Calculated properties

Within GGA-PBEsol, CaMg [Pm-3m, no. 221] is found to have a bulk modulus K of 26 GPa. Co5Ni4 [I4/mmm, no. 139] was studied in PET-OMat-S (machine-learned potential), where its bulk modulus K equals 181 GPa. C5Mo3VW [Amm2, no. 38] was studied in r²SCAN, where its atomic volume equals 10.2 Å3/atom. Within BEEF-vdW, ScCa2TaO6 [Fm-3m] (remark: doubtful) is found to have a direction-averaged hole mass m_h (harmonic mean) of 1.357 m_e. Within PET-OMAD-S+D3(BJ) (machine-learned potential), InGa7Se7S [P3m1] (remark: without LO-TO splitting) is found to have a highest Γ-point phonon frequency of 321 cm^-1. Ruddlesden-Popper Sr2SnO4 [I4/mmm] (-1% uniaxial strain along [110]) was studied in HSE, where its mean lateral strain ε_lat equals 0.261 %. Ti3NiGe2Si2 [Pmm2] was studied in WC, where its electronic DOS in a window of about ±0.2 eV centered on the Fermi energy equals 0.542 states/eV per atom. BMn2Pd [Cmcm, no. 63] was studied in PET-OMat-S (machine-learned potential) (remark: not the ground state; without LO-TO splitting), where its highest Γ-point phonon frequency equals 521 cm^-1.